In2TiO5 (space group Pnma, no. 62), neodymium incorporated on the titanium sublattice (NdTi) by r²SCAN, against HSE06's band edges → donor depth below Ec 2.49 eV, acceptor level position above Ev 1.20 eV, min(ET − EV, EC − ET) for the deepest defect level 1.20 eV